Computed values

Crystal; System; Functional; ¹¹B quadrupolar coupling constant CQ [MHz]; η_EFG; net unpaired spin inside the atomic Voronoi polyhedron [electrons]; s-orbital spin population in the atom's PAW sphere [electrons]; p-projected spin magnetization within the atom's PAW sphere [electrons]
h-boron nitride; complex formed by C replacing N and Mg replacing B, at the measured lattice, charge +1, spin 1/2, about Cs symmetry, nucleus: B with 3 N at 1.44 Å, 1.44 Å from the atom with the most spin, mean of 2 alike; HSE06 hybrid DFT; 3.72; 0.10; 0.006; -0.001; 0.001